At the WC level, the (010) surface plane of TiCrO4 [Cmmm] (6.5 Å thick layer) (remark: doubtful: it includes the strain energy of another functional's geometry) shows a surface energy of 0.6 J/m².

According to PBEsol, the (100) surface plane of ordered Zr0.5Hf0.5O2 [I-4m2] (8.0 Å thick layer) (remark: doubtful: it includes the strain energy of another functional's geometry) has a surface energy of 1.0 J/m².

At the SCAN level, the (111) surface plane of vacancy-ordered double perovskite potassium hexabromoplatinate(IV) (18.3 Å thick layer) (remark: doubtful: it includes the strain energy of another functional's geometry) shows a surface energy of 0.1 J/m².

At the SevenNet-l3i5 (machine-learned potential) level, the (100) surface plane of CoNiGeSi [P2_1] (9.1 Å thick layer) shows a surface energy of 0.7 J/m².

At the PBE level, the (11-20) surface of LiBiO3 [R-3c] (5.5 Å film) shows a surface energy of 0.9 J/m².

According to PBE+D4, the (110) surface plane of calcium sulfate (CaSO4) [F-43m] (6.0 Å thick layer) (remark: doubtful: it includes the strain energy of another functional's geometry) has a surface energy of 0.2 J/m².

At the PBE level, the (010) surface plane of GeHfO4 [P2_1/m] (7.8 Å thick layer) (remark: doubtful: it includes the strain energy of another functional's geometry) shows a surface energy of 0.5 J/m².

At the r2SCAN level, the (11-20) surface of CoAgAl [P3m1] (5.6 Å film) (remark: doubtful: it includes the strain energy of another functional's geometry) shows a surface energy of 1.2 J/m².

According to PBE+rVV10L, the (001) surface plane of ruthenium disulfide (RuS2) [Pnnm] (19.8 Å thick layer) (remark: doubtful: it includes the strain energy of another functional's geometry) has a surface energy of 1.7 J/m².

According to PET-MAD-S 1.6 (machine-learned potential), the (110) surface plane of W2Mo [Cmme] (3.8 Å thick layer) has a surface energy of 3.5 J/m².

According to PET-OMat-S (machine-learned potential), the (0001) surface plane of trigonal tellurium (4.0 Å thick layer) has a surface energy of 0.3 J/m².

According to PBEsol, the (110) surface of Ta2W2Mo [I4mm] (9.1 Å film) (remark: doubtful: it includes the strain energy of another functional's geometry) has a surface energy of 3.2 J/m².

At the LAK level, the (0001) surface plane of low quartz (silica) (7.4 Å thick layer) (remark: doubtful: it includes the strain energy of another functional's geometry) shows a surface energy of 2.5 J/m². When SiO2 (quartz, P3121) is measured, the mean surface energy is 0.78 J/m² (powder).

According to MEAM (force field), the (111) surface of Ag [Fm-3m] (14.4 Å film) has a surface energy of 0.8 J/m². In experiments on Ag (Fm-3m), the mean surface energy is 1.14 J/m² (crystal-vapor).

At the PBE+D3(BJ) level, the (010) surface plane of alumina (Al2O3) [Pnnm] (9.7 Å thick layer) (remark: doubtful: it includes the strain energy of another functional's geometry) shows a surface energy of 1.8 J/m². Experimentally, Al2O3 (phase not stated) has a mean surface energy of 0.905 J/m² (face).

At the PBE+D3 level, the (100) surface plane of ordered MgSn0.5Si0.5N2 [I-4] (9.4 Å thick layer) (remark: doubtful: it includes the strain energy of another functional's geometry) shows a surface energy of 3.1 J/m².

According to revPBE, the (100) surface plane of B3As2Sb [Imm2] (3.5 Å thick layer) (remark: doubtful: it includes the strain energy of another functional's geometry) has a surface energy of 0.8 J/m².

At the PET-OMAD-S (machine-learned potential) level, the (11-20) surface plane of GaSbP6 [R3m] (14.5 Å thick layer) shows a surface energy of 0.4 J/m².

According to WC, the (11-20) surface plane of WC-type tantalum nitride (4.4 Å thick layer) (remark: doubtful: it includes the strain energy of another functional's geometry) has a surface energy of 3.7 J/m².

According to SevenNet-l3i5 (machine-learned potential), the (10-10) surface plane of hcp cobalt (10.8 Å thick layer) has a surface energy of 2.1 J/m². Measurements on Co (β (HCP), P63/mmc) find a mean surface energy of 2.1 J/m².

At the PET-MAD-S 1.6 (machine-learned potential) level, the (10-10) surface plane of hexagonal Laves phase HfAl2 (13.5 Å thick layer) shows a surface energy of 1.9 J/m².

At the PBEsol level, the (010) surface of M'-YTaO4 [P2/c] (5.4 Å film) shows a surface energy of 0.7 J/m².

At the r²SCAN+D3(BJ) level, the (10-11) surface plane of ilmenite potassium metaantimonate (18.2 Å thick layer) (remark: doubtful: it includes the strain energy of another functional's geometry) shows a surface energy of 0.9 J/m².

According to PBE, the (11-20) surface plane of CuAl7 [R-3m] (5.7 Å thick layer) has a surface energy of 1.0 J/m².